We ran DFT (PBE) on a Sb-for-Zr substitution in BaSrHfZrO6 (I-4, #82) (site fraction 1/4) (remark: doubtful) and found that its net μ_spin per cell is 0.109 μ_B and its maximum local spin moment is 0.030 μ_B. When a (100)-oriented InAlP2 surface (P-4m2, #115) (6.0 Å thick) is calculated with DFT-LDA, the ionization potential (IP) is 5.5 eV. We ran DFT-LDA on a 2D sheet of TiSnSe2Te2 (Pm, #6) (1 ML) (remark: doubtful) and found that its workfunction is 5.6 eV. We ran DFT (PBE) on a Ga-for-Al substitution in MoAlB MAB phase (Cmcm, #63) (site fraction 1/10) and found that its near-Fermi-level density of states (DOS, window half-width ≈ 0.4 eV) is 0.223 states/eV per atom. When a neutral Sc vacancy defect in Sc2Ge2Te5 (P-3m1, #164) (calculated in a cell of 36 atoms) is calculated with rev-vdW-DF2, the mean outward displacement of first-shell atoms from the defect site is 0.117 angstrom and the maximum change in position of a host atom is 0.411 angstrom. When TaNbCTe (Imm2) is calculated with PET-MAD-S 1.6 (machine-learned potential), the B_0 is 146 GPa. When a sheet of BiSbSe3 (C2/m) (2 layers) is calculated with PBE+D3(BJ), the mean nearest-neighbour distance is 2.699 angstrom, the geometric thickness (center to center of the outermost atoms) is 16.10 angstrom and the mean spacing of neighbouring layers is 9.202 angstrom. When a 2D sheet of ZrTiSe2Te2 is calculated with DFT (PBE), the length of lattice vector a is 3.766 angstrom, the lattice parameter b is 6.553 angstrom and the geometric thickness (center to center of the outermost atoms) is 3.374 angstrom. We ran DFT-LDA on a (11-20)-oriented GaAl2As3 surface (P3m1, #156) (4.0 Å thick) (remark: doubtful: it includes the strain energy of another functional's geometry) and found that its E_surf is 0.7 J m-2. We ran DFT (PBEsol) on the (110) surface of Fe4Ni (I4/m) (4.4 Å film) and found that its near-Fermi-level density of states (DOS, window half-width ≈ 0.2 eV) is 1.249 states/eV per atom, its near-E_F spin polarization is -69.66 % and its maximum local spin moment is 2.865 μ_B. When a sheet of GeH (P-3m1) (2 layers) is calculated with MS2, the calculated band gap is 1.7 eV. We ran HSE06 hybrid DFT on ScSbGe2Se5 (P3m1, #156) and found that its calculated band gap is 1.0 eV. When In2Al2AsSb3 (Pm, #6) is calculated with DFT-LDA, the calculated energy separation between the highest filled and lowest empty states is 0.035 eV. When a (001)-cut slab of iridium (~10 Å thick) is calculated with DFT (PBEsol), the calculated band gap is 0.0 eV. We ran DFT (PBEsol) on Mg3Cd3Zn6Se11S (P31m) and found that its hole conductivity effective mass (directional harmonic mean) is 0.337 m_e and its MgCdZn2S4–MgCdZn2Se4 mixing energy (P3m1 endmembers as reference) is 4.508 meV atom⁻¹. We ran DFT (PBEsol) on a (111)-oriented beta-cobalt surface (4.0 Å thick) and found that its near-Fermi-level density of states (DOS, window half-width ≈ 0.2 eV) is 0.773 states/eV per atom, its near-E_F spin polarization is -58.20 % and its maximum local spin moment is 1.662 μ_B.